| compound | space group | case | method | mean outward displacement of first-shell atoms from the defect site [Å] | largest displacement magnitude among host-lattice atoms [Å] |
|---|---|---|---|---|---|
| FeSi-type RuSi | - | neutral Si-on-Ru antisite defect, 32-atom cell | PBE | -0.005 | 0.202 |
| Ag2S | Cmcm | neutral S-on-Ag antisite defect (3-fold site), under -2.4% of biaxial strain in the (001) plane, 24-atom cell | PBEsol | 0.075 | 1.105 |
| tetragonal spinel NbZnLiO4 | - | neutral Zn vacancy, 28-atom cell | PBEsol | 0.098 | 0.164 |
| TaMoN2 | P3m1 | neutral Mo vacancy (site 2 of 2), 32-atom cell | PBE | 0.025 | 0.117 |